CaHAt2 (P-1)
functional: HSE
calculated band gap: 4.4 eV

Ga2GeO5 (Cmcm)
functional: GW (G0W0 from r2SCAN)
calculated band gap: 5.2 eV

BaScCo4P4 (P4/mmm)
functional: r²SCAN
electrons per atom (filled shells, Ba 5p): 6.0
band centre from the Fermi level (filled shells, Ba 5p): -13.72 eV
electrons per atom (filled shells, Sc 3d): 2.0
band centre from the Fermi level (filled shells, Sc 3d): -2.73 eV
electrons per atom (filled shells, Co 3d): 8.0
band centre from the Fermi level (filled shells, Co 3d): -2.34 eV

ZrRh5As (P4/mmm)
functional: r²SCAN
calculated band gap: 0.0 eV

Rb2BaThO4 (P2/m)
functional: r²SCAN
formation energy: -2.7 eV/atom

HfTiB3 (Cmcm)
functional: r²SCAN
electrons per atom (filled shells, Hf 5d): 3.0
band centre from the Fermi level (filled shells, Hf 5d): -3.80 eV
electrons per atom (filled shells, Ti 3d): 2.8
band centre from the Fermi level (filled shells, Ti 3d): -1.70 eV
electrons per atom (filled shells, B 2p): 2.6
band centre from the Fermi level (filled shells, B 2p): -4.23 eV

Na2UO2Se2 (C2/m)
functional: r²SCAN
nearest neighbours (U–O): 1.84 Å
nearest neighbours (Na–O): 2.47 Å
nearest neighbours (U–Se): 2.82 Å

ScPdZn3 (Pm-3m)
functional: r²SCAN
shear modulus: 46.2 GPa
Young's modulus: 121 GPa
Poisson ratio: 0.31
density: 7.18 g/cm³
hydrostatic bulk modulus: 107 GPa
universal anisotropy index: 2.0

x-calcium orthosilicate
functional: r²SCAN
distance to the next valence band: 0.00 eV

Pu2Ti2O5S2 (I4/mmm)
functional: r²SCAN
states at the Fermi level: 0.074 per eV per atom

La2Rh3AgSn4 (P-4m2)
functional: r²SCAN
field gradient Vzz (La): 5.23 ×10²¹ V/m²
field gradient's asymmetry (La): 0.54
quadrupole coupling size (La): 26.1 MHz
highest NQR line (La): 5.42 MHz
field gradient Vzz (Ag): 3.33 ×10²¹ V/m²
field gradient's asymmetry (Ag): 0.00

ScSb2S4Br (C2/m)
functional: r2SCAN+rVV10
energy above hull: 0.0 meV/atom
cohesive energy: 3.94 eV/atom
density: 4.16 g/cm³
formation energy with spin-orbit coupling: -0.986 eV/atom

CsNa2AuO2 (Pnnm)
functional: r²SCAN
distance to the next valence band: 0.00 eV

Pt3ZnAl2 (P4/mmm)
functional: r²SCAN
interband ε2 (0.5 eV): 38
interband ε2 (0.75 eV): 19
interband ε2 (1 eV): 15
interband ε2 (1.25 eV): 12
interband ε2 (1.5 eV): 9.2
interband ε2 (2 eV): 8.5

KLiThTe3 (Cmcm)
functional: r2SCAN+rVV10
distance to the next valence band: 0.00 eV

ordered Cs2Rb0.5Na0.5Sb (P-6m2)
functional: r2SCAN+rVV10
hole mass (in the ab plane): 2.6 m_e
hole mass (along c): 8.1 m_e